We ran transition-state theory on rev-vdW-DF2//r²SCAN+rVV10 on the etch step (*O)2Si(OH)2 + HBr(g) → (*O)2SiBr(OH) + H2O(g) (HBr replacing OH) on α-quartz SiO2(0001) with 9.7 geminal OH groups per nm² (periodic surface cell, 1.44 nm² in area) (remark: r2SCAN+rVV10 missed its lab check on barriers) and found that its log10 of the rate in s⁻¹ at which a free site reacts over the barrier with the gas at 1 Torr, 25 °C is -13.7, its log10 of the rate in s⁻¹ at which a free site reacts over the barrier with the gas at 1 Torr, 250 °C is -6.9, its log10 of the rate in s⁻¹ at which a free site reacts over the barrier with the gas at 1 Torr, 600 °C is -3.2, its log10(k/s⁻¹) from the adsorbed state at 25 °C is -7.0 and its log10(k/s⁻¹) from the adsorbed state at 250 °C is 0.9.

When the reaction PH3(g) + H* → PH2* + H2(g) (exchange with a surface group; the two bonds swap partners) at a surface Si atom on hydrogen-covered silicon (001)-2×1 surface with its in-plane lattice parameter changed by +1.5% (slab model with a 2.44 nm² lateral cell) is calculated with transition-state theory on r²SCAN+rVV10 (remark: not checked against measurements), the decadic logarithm of the rate per available site in 1/s, from the gas phase over the barrier, at 1 Torr and 400 °C is -11.4, the decadic logarithm of the rate per available site in 1/s, from the gas phase over the barrier, at 1 Torr and 600 °C is -8.0, the decadic logarithm of the rate per available site in 1/s, from the gas phase over the barrier, at 1 Torr and 800 °C is -5.9, the decadic logarithm of the rate per available site in 1/s, from the gas phase over the barrier, at 1 Torr and 1000 °C is -4.4 and the log10(k/s⁻¹) from the adsorbed state at 400 °C is -3.3.

When the reaction GeCl2(g) → GeCl2* (addition to dangling bonds; the Ge atom bridges the two sites) at two bonded surface atoms (bare Ge and bare Ge) on otherwise hydrogen-terminated Si(110) surface (slab model with a 1.25 nm² lateral cell) is calculated with transition-state theory on RPBE//r²SCAN+rVV10 (remark: r2SCAN+rVV10 missed its lab check on barriers; a barrierless path may exist), the decadic logarithm of the rate per available site in 1/s, from the gas phase over the barrier, at 1 Torr and 400 °C is 0.6, the decadic logarithm of the rate per available site in 1/s, from the gas phase over the barrier, at 1 Torr and 600 °C is 0.8, the decadic logarithm of the rate per available site in 1/s, from the gas phase over the barrier, at 1 Torr and 800 °C is 1.0 and the decadic logarithm of the rate per available site in 1/s, from the gas phase over the barrier, at 1 Torr and 1000 °C is 1.1.

We ran transition-state theory on r²SCAN+rVV10 on the reaction SiH2Cl2(g) → SiHCl2* + H* (dissociative adsorption) at two bonded surface atoms (bare Ge and bare Ge) on otherwise hydrogen-terminated Ge(110) surface (slab model with a 1.36 nm² lateral cell) (remark: this method missed its lab check on barriers) and found that its decadic logarithm of the rate per available site in 1/s, from the gas phase over the barrier, at 1 Torr and 300 °C is -2.3, its decadic logarithm of the rate per available site in 1/s, from the gas phase over the barrier, at 1 Torr and 400 °C is -1.8, its decadic logarithm of the rate per available site in 1/s, from the gas phase over the barrier, at 1 Torr and 500 °C is -1.4, its log10(k/s⁻¹) from the adsorbed state at 300 °C is 5.5, its log10(k/s⁻¹) from the adsorbed state at 400 °C is 6.4 and its log10(k/s⁻¹) from the adsorbed state at 500 °C is 7.1.